Computed values

Formula, Symmetry, System, Theory, Average DOS within approximately ±0.2 eV of the Fermi level [states/eV per atom]
TiV2Ru, F-43m, "(110) surface, 4.2 Å film", HSE06, 0.637